First-principles data

Compound & Space group & System & Functional & Remark & Result \\
\hline
Ag$_{2}$CuSn & Pmn2$_{1}$, #31 & - & DFT (PBE) & - & density of states within about 0.2 eV of the Fermi level 0.269 states/eV per atom \\
Cu2ZrP2 & P-3m1 & - & vdW-DF-C09 & - & density of states within about 0.2 eV of the Fermi level 0.141 states/eV per atom \\
PdZnAl (110) & F$\bar{4}$3m, #216 & 6.2-Å-thick slab & DFT (PBE) & - & density of states within about 0.2 eV of the Fermi level 0.359 states/eV per atom \\
MoGeSi & I4mm & - & DFT (PBE) & - & density of states within about 0.2 eV of the Fermi level 0.138 states/eV per atom; shear modulus (Hill average) 149.4 GPa; Young's modulus (Hill average) 351.7 GPa; elastic constant C11 337.7 GPa; elastic constant C12 112.9 GPa; elastic constant C13 86.13 GPa \\
RuCoSi$_{4}$ (110) & C2/m, #12 & 10.7-Å-thick slab & r2SCAN meta-GGA & - & density of states within about 0.2 eV of the Fermi level 0.365 states/eV per atom \\
VO2 & - & (100) film, about 11 Å thick, with Se for the outermost O & vdW-DF2 & - & density of states within about 0.2 eV of the Fermi level 0.463 states/eV per atom; spin polarisation near the Fermi level 78.07 %; largest spin moment on one atom 1.320 μB \\
diiron silicide (001) & I4/mmm, #139 & 13.2-Å-thick slab & WC & - & density of states within about 0.2 eV of the Fermi level 0.939 states/eV per atom; spin polarisation near the Fermi level -18.11 %; largest spin moment on one atom 2.121 μB \\
Ir$_{4}$ZnAlB$_{4}$ (110) & C2/m, #12 & 11.3-Å-thick slab & r2SCAN meta-GGA & - & density of states within about 0.2 eV of the Fermi level 0.460 states/eV per atom \\
rocksalt germanium carbide (001) & Fm$\bar{3}$m, #225 & 19.5-Å-thick slab & r2SCAN meta-GGA & - & density of states within about 0.2 eV of the Fermi level 0.358 states/eV per atom \\
WVO$_{4}$ & Cmmm, #65 & - & DFT (PBE) & - & density of states within about 0.2 eV of the Fermi level 0.454 states/eV per atom; spin polarisation near the Fermi level 57.06 %; largest spin moment on one atom 1.349 μB \\
Al$_{2}$Cu & - & (001)-oriented slab, ≈13-Å-thick layer, film plane {111} in the underlying cubic frame, outermost Cu exchanged for Ni & optB86b-vdW & - & density of states within about 0.2 eV of the Fermi level 0.426 states/eV per atom \\
Mo$_{3}$CrN$_{4}$ (10$\bar{1}$0) & P$\bar{3}$m1, #164 & 12.3-Å-thick slab & DFT (PBE) & doubtful & density of states within about 0.2 eV of the Fermi level 0.610 states/eV per atom \\
HfW (110) & Pm$\bar{3}$m, #221 & 11.6-Å-thick slab & DFT (PBEsol) & - & density of states within about 0.2 eV of the Fermi level 1.365 states/eV per atom \\
ZrTiBr$_{2}$ & P3m1, #156 & 2D form, 2 monolayers & DFT-LDA & - & density of states within about 0.2 eV of the Fermi level 0.605 states/eV per atom \\
PdNiGe & P4/nmm, #129 & - & rev-vdW-DF2 & - & density of states within about 0.2 eV of the Fermi level 0.177 states/eV per atom \\
copper (110) & - & 8.7-Å-thick slab & WC & - & density of states within about 0.2 eV of the Fermi level 0.281 states/eV per atom \\
WMoN$_{2}$ & P3m1, #156 & - & DFT (PBE) & - & density of states within about 0.2 eV of the Fermi level 0.677 states/eV per atom; mean Fermi velocity 3.524 10⁵ m/s; shear modulus (Hill average) 74.31 GPa; Young's modulus (Hill average) 204.7 GPa; elastic constant C11 346.3 GPa; elastic constant C12 191.5 GPa \\
heazlewoodite (nickel subsulfide) & - & (0001) surface plane, 7.0-Å-thick slab & DFT (PBE) & - & density of states within about 0.2 eV of the Fermi level 1.084 states/eV per atom \\
CoCuSi$_{4}$ & R$\bar{3}$m, #166 & - & BLYP & - & density of states within about 0.2 eV of the Fermi level 0.271 states/eV per atom \\
CrPI & R3m, #160 & 2D form, layer number N = 1 & DFT-LDA & - & density of states within about 0.2 eV of the Fermi level 0.634 states/eV per atom; spin polarisation near the Fermi level 99.29 %; largest spin moment on one atom 2.610 μB \\
Mg$_{5}$Ge (10$\bar{1}$0) & R32, #155 & 4.7-Å-thick slab & DFT (PBEsol) & - & density of states within about 0.2 eV of the Fermi level 0.542 states/eV per atom \\
NbW3S8 & Cm & sheet, 2 layers & r²SCAN+rVV10 & - & density of states within about 0.2 eV of the Fermi level 0.304 states/eV per atom \\
titanium & - & (0001)-oriented slab, approximately 12 Å thick, with Al on the outermost Ti sites & PBEsol+SOC & - & density of states within about 0.2 eV of the Fermi level 0.725 states/eV per atom \\
NaTl-type LiCd (111) & - & 3.9-Å-thick slab & DFT (PBE) & - & density of states within about 0.2 eV of the Fermi level 0.520 states/eV per atom \\
PtPdSi & C2/m & (100) surface, 13.1 Å film & DFT (PBEsol) & - & density of states within about 0.2 eV of the Fermi level 0.279 states/eV per atom \\
indium & - & (0001)-oriented slab, approximately 14 Å thick, with Sn on the outermost In sites & DFT-LDA & - & density of states within about 0.2 eV of the Fermi level 0.565 states/eV per atom \\
WTiO4 & Pmma & (100) surface, 7.9 Å film & r2SCAN meta-GGA & - & density of states within about 0.2 eV of the Fermi level 0.180 states/eV per atom \\
PtPdSi2 & Pmn21 & (100) surface, 8.8 Å film & rev-vdW-DF2 & - & density of states within about 0.2 eV of the Fermi level 0.399 states/eV per atom \\
CoPd$_{2}$Ni (110) & Pmmm, #47 & 4.3-Å-thick slab & DFT (PBEsol) & - & density of states within about 0.2 eV of the Fermi level 1.511 states/eV per atom; spin polarisation near the Fermi level -72.67 %; largest spin moment on one atom 2.076 μB \\
RuCo$_{3}$Ni$_{2}$ (110) & Pmmm, #47 & 8.1-Å-thick slab & r2SCAN meta-GGA & - & density of states within about 0.2 eV of the Fermi level 0.999 states/eV per atom; spin polarisation near the Fermi level -47.53 %; largest spin moment on one atom 2.001 μB \\
W$_{2}$Mo (110) & Cmme, #67 & 3.8-Å-thick slab & DFT (PBE) & - & density of states within about 0.2 eV of the Fermi level 1.050 states/eV per atom \\
SnGe (100) & C2/m, #12 & 5.4-Å-thick slab & DFT (PBEsol) & doubtful & density of states within about 0.2 eV of the Fermi level 0.454 states/eV per atom \\